First-principles data

At the DD-RSH-CAM level, the point defect B_i in m-zirconia (remark: a lower state may be missing; a further charge may be stable; this method missed its lab check) shows a max. stable charge state q of 3 e and a lowest thermodynamically stable charge state of -1 e.

According to rev-vdW-DF2, Ru(CH3)F4(a) → RuF4(a) + CH3(a) on the ruthenium (0001) surface (remark: this method puts whole depositions too far uphill) has a reaction energy for separately adsorbed reactants and products of -0.42 eV.

According to r²SCAN+rVV10, the point defect La_Mo in 2H-molybdenum disulfide has a nearest-neighbour La–S distance, charge state 0 of 2.68 Å, an off-center displacement of La (charge state 0) of 0.01 Å, a nearest-neighbour La–S distance, charge state -2 of 2.68 Å, an off-center displacement of La (charge state -2) of 0.02 Å, a nearest-neighbour La–S distance, charge state -3 of 2.67 Å and an off-center displacement of La (charge state -3) of 0.03 Å.

According to r²SCAN, a regular Si-N bond near the interface of nitrided SiO2 on Si(001) (1.5 Å into the amorphous SiO2 from interface 1, total charge 0, reaction: Si-N + H2 → Si-H + H-N) (remark: one path at one site in one model; may include a change elsewhere in the stack; not checked against measurements) has a TS energy referenced to the separated reactants, neutral site and gas-phase H2 of 2.33 eV and an energy of the reaction-path end point relative to the neutral site and H2 at infinite separation of 0.54 eV.

At the rev-vdW-DF2 level, the band of the Si-H stretch of SiH bonded to three Si (3 modes per cell) at the reacting site before the step N-H* + HfCl4 → N-HfCl3* + HCl on Si(100)-2×1 saturated with one NH2 and one H per dimer (NH2 groups aligned on one side of the row) (lateral cell size 1.2 nm²) shows a ⟨d⟩ of the stretching bonds of 1.511 Å.

According to r²SCAN+rVV10//rev-vdW-DF2, the reaction Al(C2H5)(dmap)* → Al(dmap)* + C2H5* on Al/Ni-terminated NiAl(110) (dmap: 1-dimethylamino-2-propoxide) (remark: this method puts whole depositions too far uphill) has a reaction energy for separately adsorbed reactants and products of 0.91 eV.

According to ωB97M-V//PBE0-D3(BJ), the gas-phase reaction Rh(C5Me5)(CO)2 → Rh(C5Me5)(CO) + CO (remark: not checked against measurements; a ground state's spin is unsure) has a BDE_298 of 208.3 kJ/mol, a reaction Gibbs energy, ΔrG, at T = 298 K and p = 1 bar of 161 kJ/mol, a reaction Gibbs energy, ΔrG, at T = 500 K and p = 1 bar of 128 kJ/mol and a reaction Gibbs energy, ΔrG, at T = 700 K and p = 1 bar of 95 kJ/mol.

According to LAK ΔSCF on r²SCAN geometries, a Ga atom (neighbours O at 1.88, 1.88, 1.88 and 1.89 Å; nearest metal Ga at 3.12 Å) in amorphous Ga-Zn oxide (Ga:Zn = 1:1) (defect-free, quenched sample 1) (remark: not checked against measurements; a learned potential made the glass) has a ΔBE(Ga 2p) relative to the Ga mean in the defect-free film of 0.33 eV.

According to rev-vdW-DF2, SiH2(NEt2)2 adsorbed on TiN(111), with a full layer of NH in the places of the next N (non-dissociative adsorption, θ = 0.68 nm⁻²) (remark: not checked against measurements; an idealized termination) has a binding energy to the surface (negative if bound) of -0.66 eV.

At the r²SCAN+rVV10 level, monoclinic Hf0.5Zr0.5O2 (P21/c) alloyed with Sc and Ta at 12.5% and 12.5% of the metal sites, respectively (σ = 0, single SQS configuration, Hf12Zr12Sc4Ta4O64) shows an average Bader charge of Sc of 2.12 e, an average Bader charge of Hf of 2.72 e, an average Bader charge of Zr of 2.68 e, an average Bader charge of Ta of 3.04 e and an average Bader charge of O of -1.33 e.

At the r²SCAN+rVV10 level, Sn-substituted Pca2₁ HfO2, 6.25% of cation sites ((001) thin film under +2% epitaxial strain, equal biaxial, one Hf30Sn2O64 SQS supercell, single-domain, Cartesian 1 along the longest lattice vector of the polar cell, 3 along +P with fluorite as the zero of polarization) (remark: not checked against measurements) shows a d33,eff of a clamped film along the film normal of -6.56 pm/V.

According to a collision-limit estimate on PBE0-D3(BJ), the gas-phase reaction Co(CO)3(NO) → Co(CO)3 + NO (remark: not checked against measurements; the functionals disagree widely) has a log10 of an upper bound on the high-pressure rate constant in s⁻¹ at 200 °C of -1.0, a log10 of an upper bound on the high-pressure rate constant in s⁻¹ at 300 °C of 2.5 and a log10 of an upper bound on the high-pressure rate constant in s⁻¹ at 400 °C of 4.9.

At the ωB97M-V//ωB97X-D3(BJ) level, the gas-phase fragmentation of the loose ion–neutral complex CH2FI⁻ to F⁻ + CH2I (remark: not checked against measurements) shows a ΔE_diss(0 K) of 2.28 eV.

At the transition-state theory on r²SCAN+rVV10 level, bis(acetylacetonato)dicarbonylruthenium adsorbed on amorphous WO3 with 4.1 OH per nm² (a model of tungsten's native oxide) (1.46 nm² cell) (remark: not checked against measurements; one patch of a glass that a learned potential made) shows an activation energy of non-dissociative desorption at 250 °C (Arrhenius) of 1.17 eV, a log₁₀ of the Arrhenius prefactor for desorption of the intact molecule, in s⁻¹, at 250 °C of 20.3, a log10 of the rate coefficient for molecular desorption in s⁻¹ at 150 °C of 6.4, a log10 of the rate coefficient for molecular desorption in s⁻¹ at 250 °C of 9.1, a log10 of the rate coefficient for molecular desorption in s⁻¹ at 350 °C of 10.9 and a log10 of the rate coefficient for molecular desorption in s⁻¹ at 450 °C of 12.2.

According to r²SCAN+rVV10, Y-doped wurtzite Al0.75Sc0.25N with Y on 8.33% of cation sites (σ = 0, single SQS configuration, Al32Sc12Y4N48) has a clamped static relative permittivity perpendicular to the c axis of 9.71 and an ε33^S (static) of 13.29.

At the r²SCAN level, an In atom (bonded to 4 O at 2.01 to 2.07 Å) in amorphous In-Ga-Zn-O (In:Ga:Zn = 4:2:3) (quenched structure 3, no defects) (remark: such values missed their lab check, which had only other elements; a learned potential made the glass) shows a ¹¹⁵In NQCC (C_Q) of 195 MHz and a quadrupolar asymmetry parameter ηQ of 0.12.

At the PBEsol level, an epitaxial Mo film lattice-matched in plane to single-layer WS2 (remark: the same calculation in r2SCAN+rVV10 missed its lab check on wetting) shows an energy cost per film atom of growing monolayer 1 from strain-free bulk metal (negative when wetting is favoured) of 2.64 eV, a layer-resolved formation energy per atom, ML 2, relative to unstrained bulk metal of -0.06 eV, a layer-resolved formation energy per atom, ML 3, relative to unstrained bulk metal of 0.62 eV, a γ(1 ML/substrate) − γ(bare substrate), with μ_metal = E_bulk of 4.94 J/m2 and a cohesive energy per atom of the first monolayer on the substrate, including film–substrate bonding, vs. free atoms (positive = bound) of 4.48 eV.

According to PBEsol (partly with r²SCAN force constants) + T-matrix and Boltzmann transport, the point defect Sn_Si in 4H-silicon carbide (4H, Si(h) site, neutral defect, directionally averaged) (remark: the same calculation in r2SCAN missed its lab check; from a small supercell, whose images affect the defect strongly) has a κ_lat(300 K) at a defect concentration of 1×10¹⁷ cm⁻³ of 420 W/m·K, a phonon thermal conductivity at 300 K and a defect density of 1 × 10¹⁸ cm⁻³ of 385 W/m·K, a lattice thermal conductivity (LTC) with 1 × 10^19 defects/cm^3 at T = 300 K of 292 W/m·K and a lattice heat conductivity for 1 × 10²⁰ defects per cubic centimetre at 300 K of 159 W/m·K.

At the r²SCAN+rVV10 level, polar orthorhombic (Pca21) Hf0.5Zr0.5O2 with Nd on 18.8% of the cation sites and compensating vacancies on 4.69% of the O sites (σ = 0, single SQS configuration, Hf13Zr13Nd6O61) (remark: the polar phase is strongly distorted) shows a Nd effective coordination number of 7.2, an average bond length of Nd of 2.388 Å, a Hf effective coordination number of 6.5, an average bond length of Hf of 2.129 Å, a Zr effective coordination number of 6.4 and an average bond length of Zr of 2.140 Å.

According to transition-state theory on PBE0-D3(BJ), the gas-phase reaction WF4 + SiH4 → WHF3 + SiH3F (remark: not checked against measurements; the products need a change of spin; oxidative addition wasn't searched) has a log10 of the effective first-order rate constant in s⁻¹ for 100 Pa of coreactant at 200 °C of -2.1, a log10 of the effective first-order rate constant in s⁻¹ for 100 Pa of coreactant at 300 °C of -1.3 and a log10 of the effective first-order rate constant in s⁻¹ for 100 Pa of coreactant at 400 °C of -0.6.

According to r²SCAN+rVV10, initially bare α-quartz SiO2(0001), closed by siloxane bridges, after replacing 4.9 O per nm² by 2 F each (1.44 nm² cell) (remark: a rebuilt layer, which a real surface needn't reach; from a provisional projection) has a pre-modification mean ICOHP of the back bonds to O that survive, at surface Si that becomes bonded to 2 added F of -9.14 eV and a ⟨ICOHP⟩ of intact Si–O backbonds, after modification, surface Si with 2 added F of -9.16 eV.

At the r²SCAN level, wz-ZnO:Li,In with 25% Li and 25% In as percentages of all cation sites (0 GPa, Zn24Li12In12O48 quasirandom supercell, single configuration, one polar domain) (remark: not checked against measurements) shows a second-order elastic constant C11 of 144 GPa, a second-order elastic constant C12 of 85 GPa, a second-order elastic constant C13 of 77 GPa, a second-order elastic constant C33 of 103 GPa and a second-order elastic constant C44 of 37 GPa.

According to CCSD(T)//ωB97X-D3(BJ), the gas-phase dissociative electron attachment e⁻ + Si(SiH3)Cl3 → SiCl3⁻ + SiH3 (remark: not checked against measurements) has a thermodynamic energy threshold E_thr at 0 K of 0.41 eV.

According to PBEsol on r²SCAN geometries, the point defect Ga_Al in scandium trialuminide [No. 221] (rich limits from the elemental reference phases or the onset of spontaneous vacancy formation, neglecting secondary compound phases) (remark: not checked against measurements) has a dissolution energy of Ga from bulk Ga (Al-rich) of -0.12 eV and a dissolution energy of Ga from bulk Ga (Sc-rich) of -0.75 eV.